Ag₃Zn₅ in Cmmm, no. 65 by r2SCAN → mean density of states in a window of roughly ±0.2 eV centred on E_F 0.241 states/eV per atom